DFT results

1. bare bixbyite In2O3(111), top In atom (originally bonded to 5 O) carrying 1 SCH3 (the surface has 1 H on its O atoms), 1.78 nm² cell: r²SCAN+rVV10 (remark: a state may be metastable) total Bader charge of the ligands -0.43 e, outward displacement of the In atom 0.02 Å, number of the In atom's remaining bonds to the surface 4